First-principles data

Bi$_2$InS$_4$I (C2/m, no. 12), (010) surface, 9.8 Å slab by GGA-PBEsol -> surface energy 0.43 J/m²
Sn$_3$Se$_4$ (C2/m, no. 12), (110) surface, 11.5 Å slab by DFT-LDA (remark: doubtful: it includes the strain energy of another functional's geometry) -> surface energy 0.50 J/m²
LaPtPdIn (P$\bar{6}$m2, no. 187), (11$\bar{2}$0) surface, 4.6 Å slab by r2SCAN+SOC (remark: doubtful: it includes the strain energy of another functional's geometry) -> surface energy 1.05 J/m²
Hf$_2$Ni$_2$Zn$_3$ (C2/m, no. 12), (100) surface, 8.2 Å slab by HSE (remark: doubtful: it includes the strain energy of another functional's geometry) -> surface energy 2.00 J/m²
CaNi$_4$Si$_6$ (I$\bar{4}$2m, no. 121), (001) surface, 8.4 Å slab by r²SCAN -> surface energy 1.10 J/m²
Zr2NbAu (P4/mmm), (110) surface, 4.8 Å film by MACE-MPA-0 (machine-learned potential) -> surface energy 1.53 J/m²
RhCu (I4$_1$/amd, no. 141), (100) surface, 11.1 Å slab by GGA-PBEsol -> surface energy 2.24 J/m²
Pt$_2$SnBi (P$\bar{6}$m2, no. 187), (11$\bar{2}$0) surface, 4.2 Å slab by r2SCAN+SOC -> surface energy 0.57 J/m²
Hf$_5$Te$_4$ (I4/m, no. 87), (110) surface, 15.0 Å slab by N12 (remark: doubtful: it includes the strain energy of another functional's geometry) -> surface energy 0.57 J/m²
rutile HfO2 (P42/mnm), (001) surface, 9.6 Å film by MACE-MPA-0+D3(BJ) (machine-learned potential) -> surface energy 2.10 J/m²
ordered Hg$_{0.5}$Zn$_{0.5}$S (Cm, no. 8), (010) surface, 5.9 Å slab by GAM (remark: doubtful: it includes the strain energy of another functional's geometry) -> surface energy 0.31 J/m²
IrRhNi$_2$Al$_4$ (R$\bar{3}$m, no. 166), (11$\bar{2}$0) surface, 6.2 Å slab by r²SCAN -> surface energy 1.70 J/m²
IrAsTe (P2$_1$3, no. 198), (001) surface, 15.4 Å slab by GGA-PBEsol -> surface energy 1.26 J/m²
CoCu$_2$Al (R3m, no. 160), (11$\bar{2}$0) surface, 6.5 Å slab by EAM (force field) -> surface energy 1.64 J/m²
VHfTaC$_3$ (I4mm, no. 107), (100) surface, 4.7 Å slab by HSE (remark: doubtful: it includes the strain energy of another functional's geometry) -> surface energy 3.45 J/m²
Fe$_2$Co$_3$Ge (P$\bar{3}$m1, no. 164), (10$\bar{1}$0) surface, 3.4 Å slab by PET-OMat-S (machine-learned potential) -> surface energy 2.35 J/m²
CaMnF$_6$ (C2/m, no. 12), (010) surface, 14.3 Å slab by HSE -> surface energy 0.58 J/m²
BaNi$_2$Si (R$\bar{3}$m, no. 166), (10$\bar{1}$0) surface, 11.6 Å slab by HISS (remark: doubtful: it includes the strain energy of another functional's geometry) -> surface energy 1.21 J/m²
TiNb$_4$Ge$_3$ (I4/mcm, no. 140), (100) surface, 10.1 Å slab by HSE (remark: doubtful: it includes the strain energy of another functional's geometry) -> surface energy 2.59 J/m²
MgCdZn$_3$Te$_5$ (Cm, no. 8), (010) surface, 8.8 Å slab by WC (remark: doubtful: it includes the strain energy of another functional's geometry) -> surface energy 0.33 J/m²
Co4PtNi8 (C2/m), (110) surface, 9.6 Å film by PET-OMat-S (machine-learned potential) -> surface energy 2.42 J/m²
YAuAgIn (F$\bar{4}$3m, no. 216), (110) surface, 9.7 Å slab by PET-OMAD-S (machine-learned potential) -> surface energy 1.04 J/m²
Co$_2$Pd$_3$Ni (P3m1, no. 156), (11$\bar{2}$0) surface, 7.9 Å slab by HSE (remark: doubtful: it includes the strain energy of another functional's geometry) -> surface energy 1.56 J/m²
Nb$_2$CuSi$_2$ (Immm, no. 71), (010) surface, 12.9 Å slab by HSE (remark: doubtful: it includes the strain energy of another functional's geometry) -> surface energy 2.26 J/m²
NiGeO$_3$ (R$\bar{3}$, no. 148), (11$\bar{2}$0) surface, 7.4 Å slab by PET-OMat-S (machine-learned potential) -> surface energy 1.37 J/m²
FeCoPt$_2$ (I4/mmm, no. 139), (100) surface, 7.5 Å slab by BEEF-vdW (remark: doubtful: it includes the strain energy of another functional's geometry) -> surface energy 2.13 J/m²
YNiZn$_3$ (P2$_1$/m, no. 11), (100) surface, 12.1 Å slab by SevenNet-l3i5 (machine-learned potential) -> surface energy 0.63 J/m²
Fe$_5$Co$_2$ (R$\bar{3}$m, no. 166), (0001) surface, 11.3 Å slab by GGA-PBEsol -> surface energy 3.24 J/m²
GaAl$_5$ (P$\bar{6}$m2, no. 187), (11$\bar{2}$0) surface, 7.1 Å slab by GGA-PBEsol -> surface energy 1.06 J/m²
Ti$_2$NiAs (P2$_1$/m, no. 11), (010) surface, 5.4 Å slab by r²SCAN -> surface energy 2.04 J/m²
Pd$_5$Sn (R32, no. 155), (10$\bar{1}$0) surface, 6.9 Å slab by r²SCAN -> surface energy 1.60 J/m²
Ni3Ti-type ZrPt$_3$, (0001) surface, 20.8 Å slab by EAM (force field) -> surface energy 1.77 J/m²